Computed values

In3YSb2Te6 (Cm) by PET-OMAD-S (machine-learned potential) => energy of formation -0.38 eV/atom
ZrGeO$_{4}$ (Cmmm), external pressure of 6 GPa by r²SCAN0 => calculated smallest direct gap 4.386 eV
ordered Mn$_{2}$Ga$_{0.5}$Al$_{0.5}$ (Cmmm), biaxial ε$_{∥}$ = -2.4%, (001) plane by r²SCAN+rVV10 => volume 10.9 Å³/atom
theta-Al$_{2}$O$_{3}$ by PET-OMAD-S (machine-learned potential) => elastic Debye temperature 841.9 K; vs expt.: Al2O3 (α, R-3c): Debye temperature 1035 K (low-temperature limit)
Li$_{9}$NSe$_{3}$ (Pm$\bar{3}$m) by PET-OMat-S (machine-learned potential) => bulk modulus 40 GPa
TiNb$_{3}$C$_{2}$N$_{2}$ (I4/mmm) by r²SCAN-L (remark: doubtful: it includes the strain energy of another functional's geometry) => energy of formation -1.06 eV/atom
La2Ag2O5 (C2/m), -1.5% biaxial strain in the (100) plane by SevenNet-l3i5 (machine-learned potential) => energy relative to the unstrained cell 3.839 meV/atom, mean in-plane stress, positive in tension -2.664 GPa
ZnTaVO6 (P1), +3% biaxial strain in the (001) plane, other dimensions held by DFT-PBEsol => energy relative to the unstrained cell 10.05 meV/atom, mean in-plane stress, positive in tension 3.568 GPa
AuGeAs (R3m) by DFT-PBEsol => lowest optical phonon at the zone centre (negative if imaginary) 66.53 cm⁻¹
RuPdNi2Si8 (P4/mmm) by DFT (r2SCAN) => energy of formation -0.33 eV/atom
YGaF$_{6}$ (Fm$\bar{3}$m), biaxial ε$_{∥}$ = +2%, (001) plane by DD-r²SCANH => calculated smallest direct gap 12.83 eV
MgCrCl6 (R-3) by DFT-PBEsol => energy of formation -1.23 eV/atom
KNa$_{2}$LaI$_{6}$ (R3) by WC => energy of formation -1.68 eV/atom
NaAg$_{3}$SnSe$_{4}$ (P$\bar{4}$3m) by PET-OMAD-S (machine-learned potential) => energy of formation -0.19 eV/atom
VNO5 (P4/nmm) by PBEsol+U+D3(BJ)-ATM => elastic constant C13 24.88 GPa, elastic constant C33 53.09 GPa, elastic constant C44 19.71 GPa, Poisson's ratio (Hill average) 0.270
Rb2PdF2Br2 (Pmm2), on the lattice of Rb2PdF2Cl2 by DFT (r2SCAN) => mean distance to the nearest neighbour 2.371 Å, mean distance from the Br site to its first shell of neighbours 2.379 Å